First-principles data

[optB88-vdW] Au3CuSn4 [#12], +2% biaxial strain in the (001) plane: density of states N(E) averaged over approximately E_F ± 0.2 eV = 0.365 states/eV per atom, total energy per atom referenced to zero strain = 5.206 meV atom⁻¹, direction-averaged in-plane stress σ_ip (positive for tension) = 1.704 GPa
[r²SCAN+rVV10] Ni3N [P6322]: density of states N(E) averaged over approximately E_F ± 0.2 eV = 0.555 states/eV per atom
[GGA-PBE] ordered Ta2In0.5Al0.5C [#187]: density of states N(E) averaged over approximately E_F ± 0.2 eV = 0.398 states/eV per atom
[r²SCAN] Au5Sn [R32], +1.6% biaxial strain in the (10-10) plane, other dimensions held: density of states N(E) averaged over approximately E_F ± 0.2 eV = 0.270 states/eV per atom, direction-averaged in-plane stress σ_ip (positive for tension) = 3.909 GPa
[GGA-PBEsol] ordered W0.5Mo0.5Ni [#25]: density of states N(E) averaged over approximately E_F ± 0.2 eV = 0.849 states/eV per atom
[GGA-PBEsol] Mn2Co2N [P4/mmm]: density of states N(E) averaged over approximately E_F ± 0.2 eV = 1.350 states/eV per atom, near-E_F spin polarization = 13.84 %, maximum site-projected spin moment = 1.728 Bohr magnetons
[LDA (VWN)] SrNbO3 [#127]: density of states N(E) averaged over approximately E_F ± 0.2 eV = 0.245 states/eV per atom
[optB88-vdW] In2Al2N3Sb [#156], -3% biaxial strain in the (0001) plane: density of states N(E) averaged over approximately E_F ± 0.2 eV = 0.124 states/eV per atom
[r²SCAN] ZnAg3 [#65] (remark: doubtful): density of states N(E) averaged over approximately E_F ± 0.2 eV = 0.269 states/eV per atom
[r²SCAN+rVV10] MnFeCo3Pd3 [#47]: density of states N(E) averaged over approximately E_F ± 0.2 eV = 0.634 states/eV per atom, near-E_F spin polarization = -55.88 %, maximum site-projected spin moment = 3.511 Bohr magnetons
[GGA-PBEsol] NiSiC [F-43m]: density of states N(E) averaged over approximately E_F ± 0.2 eV = 0.286 states/eV per atom, average electron speed at the Fermi level = 4.821 10⁵ m/s
[GGA-PBEsol] Fe2Co3Au3 [Pmmm]: density of states N(E) averaged over approximately E_F ± 0.2 eV = 0.852 states/eV per atom, near-E_F spin polarization = -64.46 %, maximum site-projected spin moment = 2.932 Bohr magnetons
[RPBE] ordered TiCl1.5I1.5 [#6] (remark: doubtful): density of states N(E) averaged over approximately E_F ± 0.2 eV = 0.465 states/eV per atom
[GGA-PBE] Hf2NbN3 [#164]: density of states N(E) averaged over approximately E_F ± 0.2 eV = 0.317 states/eV per atom
[LDA] PtSb2 [#164]: density of states N(E) averaged over approximately E_F ± 0.2 eV = 0.514 states/eV per atom, average electron speed at the Fermi level = 9.978 10⁵ m/s
[LDA] La3Ni2B2N3 [I4/mmm], -1.2% biaxial strain in the (001) plane: density of states N(E) averaged over approximately E_F ± 0.2 eV = 0.404 states/eV per atom, total energy per atom referenced to zero strain = 3.638 meV atom⁻¹, direction-averaged in-plane stress σ_ip (positive for tension) = -3.604 GPa
[LDA] Pb2Ga2Te5 [#164], -3% biaxial strain in the (11-20) plane: density of states N(E) averaged over approximately E_F ± 0.2 eV = 0.395 states/eV per atom
[SCAN] TiNbCN [P4/mmm]: density of states N(E) averaged over approximately E_F ± 0.2 eV = 0.372 states/eV per atom, average electron speed at the Fermi level = 7.433 10⁵ m/s
[r²SCAN] GaSb [#123], at 6 GPa: density of states N(E) averaged over approximately E_F ± 0.2 eV = 0.433 states/eV per atom
[r²SCAN] SnC7 [#25], at 2 GPa: density of states N(E) averaged over approximately E_F ± 0.2 eV = 0.077 states/eV per atom
[GGA-PBEsol] Cd3STe2 [#164]: density of states N(E) averaged over approximately E_F ± 0.2 eV = 0.296 states/eV per atom
[r²SCAN+rVV10] CdIn2SnO6 [P-6m2]: density of states N(E) averaged over approximately E_F ± 0.2 eV = 0.087 states/eV per atom
[WC] CoFe [#221]: density of states N(E) averaged over approximately E_F ± 0.2 eV = 0.749 states/eV per atom, average electron speed at the Fermi level = 3.448 10⁵ m/s, near-E_F spin polarization = -61.43 %, maximum site-projected spin moment = 2.699 Bohr magnetons [experiment: ordered moment = 2.8 μB (for Fe, ordered alloy, approximate, neutron diffraction and magnetization)]
[vdW-DF-cx] Pb2TiTaO6 [P4/mmm]: density of states N(E) averaged over approximately E_F ± 0.2 eV = 0.291 states/eV per atom